Formula	System	Theory	Remark	d(Si_ads–Mo_surf), shortest [Å]	Shortest silicon-silicon bond from adsorbate to surface [Å]	d(H_ads–Mo_surf), shortest [Å]	Longest silicon-hydrogen bond length in the adsorbate [Å]	Intramolecular Si–Cl bond length of the adsorbed species [Å]
SiH2Cl/Si-terminated Mo3Si(110) with an F precoverage of 14.8 nm⁻²	in-plane cell area 1.35 nm²	rev-vdW-DF2	the surface itself rearranges; the layer rearranges into a lower form than its reference; the layer has a lower arrangement that the search missed; may include a further rebuilding of the surface	2.55	2.89	1.89	1.63	2.07